Calculated properties

Cu2TiBr6 (space group R-3) | PBEsol+DMFT | largest lasting moment of a d shell in the paramagnet: 0.038 μB | largest instantaneous moment of a d shell: 1.358 μB
LaTiC (space group Pmmn), constrained to the LaScC lattice | PBEsol+DMFT | largest lasting moment of a d shell in the paramagnet: 0.152 μB | largest instantaneous moment of a d shell: 1.541 μB | mass enhancement of the quasiparticles: 1.082
TiAgSn (space group F-43m), constrained to the ScAgSn lattice | PBEsol+DMFT | largest lasting moment of a d shell in the paramagnet: 0.777 μB | largest instantaneous moment of a d shell: 1.821 μB | mass enhancement of the quasiparticles: 1.622
MgVI4 (space group R-3m) | PBEsol+DMFT | largest lasting moment of a d shell in the paramagnet: 3.025 μB | largest instantaneous moment of a d shell: 3.115 μB
Sc2PdAg (space group P4/mmm) | PBEsol+DMFT | largest lasting moment of a d shell in the paramagnet: 0.021 μB | largest instantaneous moment of a d shell: 0.744 μB | mass enhancement of the quasiparticles: 1.004
CrMn2Ni (space group Fm-3m) | PBEsol+DMFT | largest lasting moment of a d shell in the paramagnet: 1.843 μB | largest instantaneous moment of a d shell: 2.658 μB | mass enhancement of the quasiparticles: 3.237
AlGaV2O8 (space group C2/m) | PBEsol+DMFT | largest lasting moment of a d shell in the paramagnet: 0.000 μB | largest instantaneous moment of a d shell: 1.474 μB
HfTi2B6 (space group P6/mmm) | PBEsol+DMFT | largest lasting moment of a d shell in the paramagnet: 0.000 μB | largest instantaneous moment of a d shell: 1.546 μB | mass enhancement of the quasiparticles: 1.070
hexagonal iron germanide, under biaxial strain of -3% in the (10-10) plane | PBEsol+DMFT | largest lasting moment of a d shell in the paramagnet: 1.178 μB | largest instantaneous moment of a d shell: 1.991 μB | mass enhancement of the quasiparticles: 2.692
tetragonal Mn3Ga, uniaxial strain ε = -1% along [001] | PBEsol+DMFT | largest lasting moment of a d shell in the paramagnet: 2.905 μB | largest instantaneous moment of a d shell: 3.251 μB
Ni2PtSe6 (space group R-3) | PBEsol+DMFT | largest lasting moment of a d shell in the paramagnet: 0.101 μB | largest instantaneous moment of a d shell: 1.089 μB | mass enhancement of the quasiparticles: 1.143
Sc3CoNiPt (space group I4/mmm) | PBEsol+DMFT | largest lasting moment of a d shell in the paramagnet: 0.347 μB | largest instantaneous moment of a d shell: 1.443 μB | mass enhancement of the quasiparticles: 1.345
ErFe2Si2 (space group I4/mmm), under biaxial strain of +2% in the (001) plane | PBEsol+DMFT | largest lasting moment of a d shell in the paramagnet: 0.318 μB | largest instantaneous moment of a d shell: 1.702 μB | mass enhancement of the quasiparticles: 1.384
CrIr3 (space group Pm-3m), under biaxial strain of +1.5% in the (110) plane | PBEsol+DMFT | largest lasting moment of a d shell in the paramagnet: 1.177 μB | largest instantaneous moment of a d shell: 2.360 μB | mass enhancement of the quasiparticles: 1.871
PdSn2 (space group Fm-3m) | PBEsol+DMFT | largest lasting moment of a d shell in the paramagnet: 0.000 μB | largest instantaneous moment of a d shell: 0.710 μB | mass enhancement of the quasiparticles: 1.006
V7Ge (space group Pm-3) | PBEsol+DMFT | largest lasting moment of a d shell in the paramagnet: 0.225 μB | largest instantaneous moment of a d shell: 1.903 μB | mass enhancement of the quasiparticles: 1.284